Relaxed structures from a DFT study of interstitial Al at the C core of the 90° Shockley partial in SiC (F-43m)

They can include metastable forms and reference structures, such as a clean host or a free molecule. Learned potentials proposed many of the starting structures, and made any amorphous part.

The host after the guest has left (288 C and 288 Si atoms), relaxed in r2SCAN:
576
Lattice="15.0888 -15.1411 0.0158 16.9147 15.1411 -0.0209 0 0 12.3218" pbc="T T T"
C 19.131 -7.865 0.01
Si 15.6 -7.256 0.006
Si 20.9 -7.25 0.013
C 15.643 -5.364 0.013
C 20.926 -5.378 0.028
Si 22.697 -4.791 0.045
Si 17.432 -4.729 0.018
C 12.194 -2.826 0.005
C 17.538 -2.841 0.025
Si 14.034 -2.2 0.014
Si 19.33 -2.205 0.032
C 2.6 -0.304 0.012
C 14.29 -0.317 0.018
C 19.541 -0.317 0.03
Si 16.087 0.322 0.016
Si 21.344 0.308 0.046
Si 6.041 0.365 0.008
C 16.268 2.21 0.018
C 21.609 2.197 0.045
C 11.064 2.343 0
Si 18.064 2.848 0.023
Si 12.818 2.891 0.012
C 18.143 4.738 0.014
C 23.515 4.704 0.033
C 12.862 4.756 0.015
Si 9.336 5.383 -0.005
Si 14.624 5.371 0.012
Si 19.936 5.369 0.018
C 9.335 7.236 0.007
C 14.634 7.247 0.006
C 19.958 7.264 0.001
Si 11.104 7.83 0.028
Si 16.396 7.886 -0.003
Si 21.747 7.898 0
C 21.725 9.798 -0.016
Si 12.827 10.333 -0.008
C 22.754 -2.914 0.072
Si 10.91 0.497 0.146
Si 23.457 2.793 0.087
C 11.088 9.684 0.055
Si 24.515 -2.364 0.167
C 24.899 -0.532 0.551
C 26.499 -0.502 1.214
Si 8.806 0.505 1.167
C 9.408 -2.731 1.446
Si 30.108 0.306 1.429
C 13.017 -12.942 1.496
Si 14.788 -12.301 1.518
C 14.72 -10.411 1.532
C 20.021 -10.364 1.53
Si 11.112 -9.812 1.53
Si 16.491 -9.772 1.539
C 11.12 -7.891 1.534
C 16.482 -7.885 1.546
C 21.77 -7.881 1.548
Si 12.921 -7.257 1.541
Si 7.537 -7.227 1.547
C 12.963 -5.355 1.548
C 7.545 -5.293 1.536
Si 9.364 -4.66 1.502
C 3.819 -2.807 1.537
Si 26.945 -2.333 1.504
Si 11.338 -2.153 1.532
Si 3.468 0.348 1.543
C 3.248 2.233 1.517
C 8.439 2.318 1.467
Si 26.225 2.714 1.511
Si 4.971 2.907 1.509
Si 10.192 2.943 1.532
C 26.221 4.659 1.515
C 10.212 4.791 1.547
Si 6.688 5.404 1.512
C 17.286 7.26 1.54
C 22.656 7.266 1.545
Si 13.746 7.862 1.545
Si 19.064 7.898 1.538
C 13.715 9.738 1.534
C 19.036 9.793 1.522
Si 15.459 10.394 1.515
Si 20.815 10.438 1.522
C 15.361 12.282 1.483
Si 17.096 12.934 1.489
C 16.845 14.823 1.468
Si 23.542 -7.298 1.562
Si 18.254 -7.249 1.551
C 23.541 -5.452 1.576
C 18.289 -5.367 1.559
Si 25.294 -4.856 1.626
Si 14.77 -4.731 1.554
Si 20.063 -4.749 1.567
C 20.142 -2.865 1.574
C 14.877 -2.839 1.563
Si 21.912 -2.267 1.593
Si 16.692 -2.203 1.566
Si 5.604 -2.139 1.556
C 22.097 -0.372 1.572
C 5.325 -0.253 1.602
C 11.754 -0.301 1.599
C 16.904 -0.316 1.57
Si 13.499 0.324 1.576
Si 18.707 0.322 1.57
C 24.34 2.104 1.646
C 13.641 2.214 1.555
C 18.928 2.211 1.573
Si 15.418 2.845 1.561
Si 20.751 2.836 1.587
C 15.49 4.732 1.553
C 20.823 4.734 1.567
Si 22.632 5.348 1.574
Si 11.985 5.369 1.554
Si 17.267 5.37 1.553
C 11.989 7.228 1.563
C 25.262 -3.015 1.707
Si 23.857 0.221 1.879
C 9.087 -0.276 2.896
C 29.26 -0.339 2.947
Si 27.383 0.264 2.876
Si 8.598 -2.102 3.019
Si 0.799 0.325 3.026
C 27.221 2.161 3.013
Si 29.012 2.816 3.019
Si 7.568 2.95 3.015
C 7.571 4.804 3.047
C 18.019 12.301 3.033
Si 14.459 12.915 3.011
C 15.696 -12.925 3.057
Si 17.449 -12.284 3.074
C 12.036 -10.424 3.066
C 17.383 -10.4 3.079
Si 13.822 -9.784 3.072
Si 19.139 -9.757 3.08
C 8.434 -7.882 3.083
C 13.816 -7.888 3.08
C 19.126 -7.885 3.089
Si 15.602 -7.256 3.086
Si 20.89 -7.271 3.091
Si 10.23 -7.231 3.073
C 15.645 -5.365 3.093
C 20.902 -5.413 3.103
C 10.254 -5.302 3.065
Si 22.669 -4.844 3.11
Si 12.08 -4.705 3.088
Si 17.431 -4.732 3.099
Si 6.648 -4.631 3.083
C 22.675 -3.017 3.118
C 27.844 -2.905 3.053
C 12.165 -2.807 3.104
C 17.536 -2.845 3.107
C 6.642 -2.664 3.081
Si 2.859 -2.192 3.066
Si 14.026 -2.193 3.108
Si 19.324 -2.217 3.115
C 2.606 -0.302 3.06
C 14.29 -0.31 3.137
C 19.528 -0.328 3.114
Si 10.86 0.345 3.1
Si 16.094 0.323 3.128
Si 21.318 0.279 3.102
C 11.007 2.235 3.069
C 16.273 2.211 3.107
C 21.638 2.169 3.134
C 5.811 2.356 3.062
Si 12.783 2.847 3.09
Si 18.069 2.848 3.112
C 12.842 4.725 3.093
C 18.148 4.742 3.098
C 23.532 4.689 3.124
Si 25.339 5.329 3.069
Si 9.335 5.397 3.082
Si 14.613 5.356 3.091
Si 19.942 5.373 3.102
C 9.334 7.25 3.094
C 14.628 7.236 3.082
C 19.968 7.277 3.082
Si 11.107 7.836 3.105
Si 16.392 7.882 3.076
Si 21.762 7.917 3.08
C 11.094 9.687 3.126
C 16.358 9.77 3.056
C 21.757 9.838 3.064
Si 12.826 10.352 3.072
Si 18.119 10.412 3.055
Si 6.005 0.506 3.205
Si 23.514 2.763 3.187
Si 24.36 -2.354 3.259
C 23.845 -0.518 3.724
Si 8.097 0.513 4.248
C 22.327 -0.491 4.465
C 26.748 -0.384 4.458
Si 30.152 0.31 4.509
C 16.884 14.826 4.543
C 13.026 -12.938 4.579
Si 14.796 -12.299 4.599
C 14.725 -10.407 4.613
C 20.02 -10.359 4.63
Si 11.142 -9.779 4.609
Si 16.495 -9.771 4.62
C 11.136 -7.87 4.612
C 16.485 -7.884 4.627
C 21.774 -7.875 4.632
Si 23.544 -7.281 4.65
Si 7.538 -7.227 4.625
Si 12.932 -7.246 4.62
Si 18.256 -7.249 4.63
C 12.973 -5.35 4.624
C 18.291 -5.37 4.639
C 7.545 -5.296 4.622
Si 20.066 -4.758 4.644
Si 9.362 -4.661 4.617
Si 14.779 -4.728 4.634
C 3.8 -2.823 4.604
C 14.893 -2.839 4.642
C 9.4 -2.733 4.618
Si 21.92 -2.319 4.648
Si 26.97 -2.279 4.584
Si 5.569 -2.139 4.615
Si 3.405 0.34 4.624
C 3.24 2.233 4.605
C 13.628 2.217 4.637
C 8.427 2.323 4.551
Si 15.412 2.845 4.64
Si 26.331 2.81 4.601
Si 4.966 2.914 4.613
Si 10.184 2.9 4.606
C 15.486 4.731 4.633
C 20.831 4.728 4.643
C 26.271 4.715 4.6
C 10.207 4.766 4.619
Si 22.639 5.348 4.648
Si 6.69 5.404 4.599
Si 11.979 5.361 4.633
Si 17.264 5.369 4.632
C 11.987 7.223 4.638
C 17.283 7.259 4.619
C 22.657 7.267 4.623
Si 13.747 7.858 4.619
Si 19.061 7.896 4.617
C 13.721 9.731 4.602
C 19.031 9.789 4.599
Si 15.463 10.394 4.591
Si 20.809 10.431 4.6
C 15.372 12.284 4.558
Si 17.108 12.934 4.568
C 23.546 -5.425 4.661
Si 25.308 -4.836 4.677
C 25.292 -2.985 4.718
C 20.148 -2.884 4.654
Si 11.295 -2.154 4.658
Si 16.71 -2.201 4.652
C 5.152 -0.277 4.668
C 11.571 -0.27 4.706
C 16.95 -0.316 4.663
Si 13.432 0.337 4.669
Si 18.76 0.32 4.667
C 24.553 2.144 4.727
C 18.944 2.211 4.655
Si 20.77 2.826 4.66
Si 25.016 0.258 4.899
C 7.816 -0.28 5.958
Si 27.599 0.262 5.982
C 15.696 -12.923 6.145
C 12.048 -10.411 6.15
C 10.271 -5.324 6.145
C 27.872 -2.938 6.11
Si 8.314 -2.134 6.089
C 29.381 -0.342 6.063
Si 0.802 0.325 6.131
C 27.267 2.157 6.12
C 5.862 2.262 6.139
Si 29.038 2.832 6.118
Si 7.577 2.938 6.104
C 7.569 4.795 6.135
Si 25.347 5.339 6.147
C 16.362 9.775 6.137
C 21.724 9.799 6.144
Si 12.839 10.337 6.139
Si 18.123 10.415 6.136
C 18.027 12.303 6.118
Si 14.485 12.902 6.096
Si 17.446 -12.28 6.157
C 17.386 -10.392 6.162
Si 13.831 -9.774 6.156
Si 19.141 -9.735 6.163
C 8.439 -7.874 6.164
C 13.822 -7.879 6.162
C 19.136 -7.861 6.17
Si 10.238 -7.236 6.154
Si 15.609 -7.249 6.168
Si 20.906 -7.243 6.174
C 15.653 -5.358 6.176
C 20.936 -5.368 6.187
Si 22.71 -4.772 6.204
Si 6.595 -4.688 6.161
Si 12.092 -4.713 6.164
Si 17.445 -4.725 6.182
C 22.777 -2.882 6.217
C 6.518 -2.798 6.156
C 12.198 -2.822 6.169
C 17.564 -2.836 6.192
Si 2.869 -2.189 6.151
Si 14.041 -2.196 6.18
Si 19.373 -2.21 6.198
C 2.606 -0.302 6.172
C 14.3 -0.313 6.186
C 19.696 -0.329 6.171
Si 16.104 0.325 6.189
Si 21.603 0.271 6.153
Si 6.038 0.366 6.168
C 16.272 2.213 6.182
C 21.701 2.169 6.178
C 11.062 2.344 6.162
Si 18.072 2.848 6.185
Si 23.553 2.763 6.226
Si 12.815 2.894 6.173
C 18.145 4.739 6.175
C 23.546 4.691 6.184
C 12.861 4.758 6.175
Si 9.336 5.389 6.158
Si 14.623 5.373 6.17
Si 19.939 5.365 6.175
C 9.335 7.247 6.171
C 14.634 7.247 6.161
C 19.958 7.263 6.16
Si 11.106 7.838 6.178
Si 16.395 7.888 6.155
Si 21.747 7.899 6.158
C 11.094 9.694 6.192
Si 24.558 -2.329 6.308
Si 10.907 0.499 6.308
C 25.137 -0.512 6.66
C 26.662 -0.526 7.35
Si 8.803 0.506 7.328
C 9.407 -2.729 7.607
Si 30.175 0.31 7.621
C 8.438 2.32 7.628
C 15.376 12.275 7.646
C 16.885 14.823 7.646
C 13.039 -12.937 7.674
Si 14.802 -12.293 7.688
C 14.729 -10.403 7.697
C 20.024 -10.358 7.692
Si 11.127 -9.797 7.693
Si 16.5 -9.765 7.703
C 11.128 -7.881 7.696
C 16.493 -7.876 7.708
C 21.774 -7.868 7.712
Si 23.544 -7.279 7.728
Si 7.539 -7.224 7.707
Si 12.929 -7.25 7.703
Si 18.266 -7.237 7.713
C 18.311 -5.353 7.722
C 23.55 -5.422 7.744
C 7.546 -5.291 7.698
C 12.971 -5.349 7.71
Si 9.365 -4.657 7.663
Si 14.78 -4.725 7.716
Si 20.092 -4.727 7.731
C 3.818 -2.806 7.699
C 14.893 -2.832 7.725
C 20.206 -2.841 7.744
Si 27.012 -2.36 7.652
Si 11.338 -2.15 7.693
Si 16.719 -2.197 7.728
Si 5.603 -2.138 7.718
C 16.966 -0.312 7.723
Si 3.468 0.349 7.708
Si 13.497 0.327 7.735
Si 18.809 0.319 7.719
C 3.249 2.235 7.681
C 13.64 2.217 7.715
C 18.958 2.209 7.718
Si 26.276 2.745 7.679
Si 15.417 2.85 7.719
Si 20.785 2.818 7.722
Si 4.972 2.911 7.672
Si 10.19 2.945 7.693
C 15.488 4.736 7.712
C 20.836 4.722 7.711
C 26.243 4.678 7.678
C 10.211 4.793 7.708
Si 22.641 5.346 7.717
Si 6.69 5.412 7.675
Si 11.983 5.372 7.713
Si 17.266 5.372 7.711
C 11.988 7.232 7.718
C 17.284 7.263 7.699
C 22.659 7.266 7.698
Si 13.748 7.858 7.7
Si 19.063 7.899 7.696
C 13.722 9.728 7.684
C 19.035 9.794 7.683
Si 15.464 10.39 7.675
Si 20.814 10.439 7.682
Si 17.109 12.932 7.655
Si 25.316 -4.861 7.768
C 25.322 -3.034 7.823
Si 22 -2.226 7.773
C 5.325 -0.252 7.764
C 11.752 -0.299 7.759
C 22.352 -0.347 7.804
C 24.413 2.134 7.814
Si 24.222 0.243 8.032
Si 27.412 0.23 8.988
C 9.085 -0.275 9.056
C 29.28 -0.347 9.111
C 15.702 -12.923 9.227
Si 17.454 -12.28 9.24
C 12.033 -10.43 9.229
C 17.389 -10.393 9.242
Si 13.821 -9.784 9.236
Si 19.146 -9.747 9.243
C 8.434 -7.881 9.243
C 13.819 -7.887 9.241
Si 15.607 -7.251 9.247
Si 10.229 -7.231 9.234
C 10.255 -5.301 9.226
Si 12.081 -4.704 9.248
Si 6.647 -4.631 9.243
C 27.876 -2.955 9.207
C 6.641 -2.663 9.243
Si 2.86 -2.192 9.232
Si 8.597 -2.101 9.18
C 2.611 -0.302 9.231
Si 0.808 0.326 9.206
C 27.216 2.131 9.186
C 11.006 2.235 9.228
C 5.811 2.357 9.224
Si 12.782 2.85 9.248
Si 29.008 2.809 9.192
Si 7.568 2.951 9.176
C 18.15 4.741 9.25
C 7.571 4.806 9.209
Si 25.335 5.33 9.227
Si 9.335 5.398 9.243
Si 19.945 5.37 9.249
C 14.626 7.237 9.244
C 19.969 7.274 9.237
Si 16.391 7.882 9.238
Si 21.763 7.916 9.236
C 16.357 9.769 9.221
C 21.756 9.838 9.223
Si 12.84 10.323 9.229
Si 18.119 10.411 9.219
C 18.02 12.299 9.202
Si 14.473 12.903 9.175
C 19.139 -7.868 9.252
Si 20.906 -7.245 9.256
C 15.655 -5.36 9.254
C 20.936 -5.37 9.272
Si 22.707 -4.779 9.29
Si 17.446 -4.722 9.261
C 22.778 -2.9 9.319
C 12.166 -2.805 9.262
C 17.565 -2.834 9.268
Si 14.029 -2.191 9.263
Si 19.369 -2.2 9.28
C 14.297 -0.308 9.286
C 19.625 -0.315 9.283
Si 10.858 0.346 9.259
Si 16.107 0.326 9.268
Si 21.459 0.309 9.317
C 16.278 2.214 9.257
C 21.643 2.197 9.289
Si 18.077 2.848 9.256
Si 23.485 2.796 9.326
C 12.841 4.728 9.253
C 23.526 4.706 9.272
Si 14.612 5.357 9.251
C 9.334 7.251 9.254
Si 11.108 7.832 9.265
C 11.098 9.679 9.285
Si 24.548 -2.363 9.398
Si 6.005 0.506 9.367
C 24.981 -0.534 9.719
C 26.563 -0.526 10.411
Si 8.097 0.513 10.409
C 13.017 -12.945 10.747
Si 26.981 -2.357 10.728
Si 30.116 0.303 10.681
C 8.428 2.323 10.711
C 15.366 12.28 10.731
Si 17.101 12.933 10.737
C 16.863 14.825 10.716
Si 14.789 -12.302 10.764
C 14.721 -10.41 10.776
C 20.02 -10.358 10.792
Si 11.114 -9.807 10.77
Si 16.494 -9.77 10.782
C 11.122 -7.889 10.772
C 16.487 -7.88 10.788
C 21.773 -7.875 10.794
Si 12.924 -7.257 10.78
Si 23.541 -7.285 10.81
Si 7.536 -7.228 10.785
Si 18.261 -7.24 10.792
C 12.968 -5.357 10.783
C 18.303 -5.356 10.802
C 23.546 -5.432 10.827
C 7.544 -5.297 10.783
Si 9.361 -4.662 10.778
Si 14.776 -4.731 10.791
Si 20.083 -4.73 10.812
C 3.801 -2.826 10.767
C 14.89 -2.841 10.797
C 20.187 -2.844 10.826
C 9.4 -2.734 10.778
Si 11.294 -2.155 10.816
Si 16.706 -2.201 10.801
Si 5.569 -2.14 10.778
C 5.154 -0.278 10.833
C 16.938 -0.315 10.803
Si 3.408 0.34 10.791
Si 13.433 0.337 10.821
Si 18.738 0.325 10.804
C 3.243 2.233 10.769
C 13.629 2.217 10.794
C 18.932 2.215 10.805
Si 26.24 2.731 10.754
Si 15.415 2.844 10.795
Si 20.747 2.844 10.817
Si 4.967 2.915 10.775
Si 10.185 2.899 10.766
C 15.487 4.731 10.792
C 20.822 4.739 10.799
C 26.229 4.668 10.757
C 10.208 4.764 10.778
Si 6.69 5.405 10.76
Si 11.978 5.36 10.795
Si 17.266 5.367 10.79
Si 22.628 5.358 10.804
C 11.985 7.223 10.803
C 17.284 7.257 10.779
C 22.654 7.271 10.782
Si 13.746 7.854 10.787
Si 19.062 7.893 10.776
C 13.718 9.726 10.775
C 19.031 9.786 10.761
Si 15.46 10.391 10.759
Si 20.809 10.429 10.761
Si 25.311 -4.871 10.856
C 25.306 -3.046 10.919
Si 21.975 -2.23 10.857
C 11.571 -0.271 10.862
C 22.266 -0.344 10.902
C 24.373 2.13 10.893
Si 24.139 0.236 11.137
C 7.818 -0.281 12.12
Si 27.353 0.23 12.08
Si 8.316 -2.135 12.25
C 29.238 -0.348 12.19
C 15.693 -12.925 12.305
Si 17.444 -12.282 12.318
C 12.023 -10.434 12.308
C 17.383 -10.395 12.322
Si 13.813 -9.788 12.315
Si 19.137 -9.739 12.324
C 8.431 -7.885 12.324
C 13.811 -7.89 12.322
Si 10.23 -7.245 12.314
C 10.267 -5.331 12.305
Si 6.596 -4.69 12.322
Si 12.087 -4.718 12.323
C 27.845 -2.938 12.296
C 6.519 -2.799 12.317
Si 2.866 -2.19 12.313
Si 0.791 0.324 12.292
C 27.194 2.127 12.26
C 5.863 2.26 12.3
Si 28.993 2.804 12.267
Si 7.578 2.935 12.264
C 7.569 4.791 12.294
Si 25.326 5.324 12.308
C 16.36 9.773 12.302
Si 18.122 10.412 12.299
C 18.024 12.301 12.281
Si 14.451 12.906 12.258
